eta2-AlCu (C2/m, no. 12), +1.5% uniaxial strain along [001] by GGA-PBE => density of states within about 0.2 eV of the Fermi level 0.212 states/eV per atom, energy relative to the unstrained cell 1.530 meV/atom, uniaxial stress, positive in tension 2.340 GPa
TiW2 (Cmmm) by r²SCAN+rVV10 => density of states within about 0.2 eV of the Fermi level 0.886 states/eV per atom
VRuSi (F-43m) by PBE+SOC => density of states within about 0.2 eV of the Fermi level 1.523 states/eV per atom, mean Fermi velocity 2.215 10⁵ m/s
ScGa2AlO6 (P4/mmm), at 3 GPa by GGA-PBE => density of states within about 0.2 eV of the Fermi level 0.611 states/eV per atom
LiMgF2 (P4/mmm, no. 123), at 10 GPa by GGA-PBEsol => density of states within about 0.2 eV of the Fermi level 0.208 states/eV per atom, mean Fermi velocity 4.529 10⁵ m/s, shear modulus (Hill average) 23.99 GPa, Young's modulus (Hill average) 65.94 GPa, elastic constant C11 217.9 GPa, elastic constant C12 77.54 GPa
MoC (F-43m) by r2SCAN meta-GGA => density of states within about 0.2 eV of the Fermi level 0.598 states/eV per atom, mean Fermi velocity 3.969 10⁵ m/s
TaW2MoC4 (Amm2, no. 38), on the lattice of TaW2MoN4 by GGA-PBEsol => density of states within about 0.2 eV of the Fermi level 0.345 states/eV per atom
Pt4AgCuIn2 (P4/mmm, no. 123) by PW91 => density of states within about 0.2 eV of the Fermi level 0.239 states/eV per atom
Cu3CTe (Pmmm, no. 47) by DFT-LDA => density of states within about 0.2 eV of the Fermi level 0.595 states/eV per atom
cubic perovskite SrCoO3 (Pm-3m), -1% biaxial strain in the (001) plane by GGA-PBEsol => density of states within about 0.2 eV of the Fermi level 0.661 states/eV per atom, spin polarisation near the Fermi level -75.32 %, largest spin moment on one atom 1.828 μB, energy relative to the unstrained cell 1.358 meV/atom, mean in-plane stress, positive in tension -2.104 GPa [measured: SrCoO3 (cubic perovskite, Pm-3m): ordered moment = 2.5 μB (single crystal, for Co, high-pressure synthesis)]
Ta2PdS6 (C2/m) by PBE+D3(BJ) => density of states within about 0.2 eV of the Fermi level 0.140 states/eV per atom
PtAuZn2Ge2 (R-3m) by RPBE => density of states within about 0.2 eV of the Fermi level 0.344 states/eV per atom
Li2AlGa2As (P3m1), -1.5% biaxial strain in the (10-10) plane by GGA-PBEsol => density of states within about 0.2 eV of the Fermi level 0.197 states/eV per atom, energy relative to the unstrained cell 2.131 meV/atom, mean in-plane stress, positive in tension -1.249 GPa
PtAg (P-6m2) by DFT-LDA => density of states within about 0.2 eV of the Fermi level 0.394 states/eV per atom, mean Fermi velocity 8.653 10⁵ m/s
WTa2 (I4/mmm, no. 139), on the lattice of WMo2 by PW91 => density of states within about 0.2 eV of the Fermi level 0.836 states/eV per atom, mean Fermi velocity 6.010 10⁵ m/s
Ag2CuSn (Pmn21), -1.5% biaxial strain in the (001) plane by GGA-PBEsol => density of states within about 0.2 eV of the Fermi level 0.260 states/eV per atom, energy relative to the unstrained cell 3.044 meV/atom, mean in-plane stress, positive in tension -1.814 GPa
FeB-type TiSi, -2.25% biaxial strain in the (001) plane by DFT-LDA => density of states within about 0.2 eV of the Fermi level 0.325 states/eV per atom
Sc3In2Ga3 (P-6m2, no. 187), +2% uniaxial strain along [0001], other dimensions held by DFT-LDA => density of states within about 0.2 eV of the Fermi level 0.860 states/eV per atom, energy relative to the unstrained cell 3.355 meV/atom, uniaxial stress, positive in tension 2.741 GPa
NiCu3 (P4/mmm, no. 123) by GGA-PBEsol => density of states within about 0.2 eV of the Fermi level 0.562 states/eV per atom, mean Fermi velocity 4.987 10⁵ m/s
In3Te4 (R-3m, no. 166), +2.4% biaxial strain in the (0001) plane, other dimensions held by r²SCAN+rVV10 => density of states within about 0.2 eV of the Fermi level 0.205 states/eV per atom
Pd3Au3Sn2 (R3m, no. 160) by GGA-PBE => density of states within about 0.2 eV of the Fermi level 0.443 states/eV per atom
B2 CoAl by GGA-PBE => density of states within about 0.2 eV of the Fermi level 0.429 states/eV per atom, mean Fermi velocity 2.793 10⁵ m/s
AgLiCu2Te2 (P-3m1, no. 164), on the lattice of NaLiCu2Te2 by GGA-PBEsol => density of states within about 0.2 eV of the Fermi level 0.123 states/eV per atom
HfTiNbN3 (P3m1, no. 156) by r2SCAN meta-GGA => density of states within about 0.2 eV of the Fermi level 0.397 states/eV per atom
PdNi (P-6m2, no. 187) by GGA-PBEsol => density of states within about 0.2 eV of the Fermi level 1.947 states/eV per atom, mean Fermi velocity 2.029 10⁵ m/s, spin polarisation near the Fermi level -82.10 %, shear modulus (Hill average) 64.39 GPa, Young's modulus (Hill average) 174.9 GPa, elastic constant C11 298.8 GPa
hcp Ag (P63/mmc) by GGA-PBE => density of states within about 0.2 eV of the Fermi level 0.291 states/eV per atom
HfTi3N2 (Amm2), +0.5% uniaxial strain along [010] by RPBE => density of states within about 0.2 eV of the Fermi level 0.504 states/eV per atom, energy relative to the unstrained cell 0.340 meV/atom, uniaxial stress, positive in tension 1.533 GPa
PtAgRu3 (R3m) by GGA-PBEsol => density of states within about 0.2 eV of the Fermi level 1.120 states/eV per atom
TiTaNbN3 (Imm2, no. 44), +1.2% biaxial strain in the (010) plane by DFT-LDA => density of states within about 0.2 eV of the Fermi level 0.421 states/eV per atom, energy relative to the unstrained cell 6.978 meV/atom, mean in-plane stress, positive in tension 8.870 GPa
BVC2 (P3m1, no. 156) by PW91 => density of states within about 0.2 eV of the Fermi level 0.347 states/eV per atom
TaW4CN4 (P-6m2, no. 187), +1% biaxial strain in the (0001) plane by revPBE (remark: doubtful: the k-mesh, or the interpolation on it, may be too coarse) => density of states within about 0.2 eV of the Fermi level 0.397 states/eV per atom
Ta2WCN2 (Pm) by r2SCAN meta-GGA (remark: doubtful) => density of states within about 0.2 eV of the Fermi level 0.128 states/eV per atom